Simulation summary

lithium copper oxide (LiCuO2) (space group No. 12), at 5 GPa by PBEsol (remark: without LO-TO splitting) → top optical phonon 653 cm-1
ordered Mg0.5Zn0.5O (space group No. 166), -3% uniaxial strain along [0001] by PBEsol (remark: without LO-TO splitting) → top optical phonon 545 cm-1
S1 Se1 Ti1, 2D slab by SevenNet-0 (machine-learned potential) (remark: without LO-TO splitting) → top optical phonon 346 cm-1
B2 HfCo by PBEsol (remark: without LO-TO splitting) → top optical phonon 176 cm-1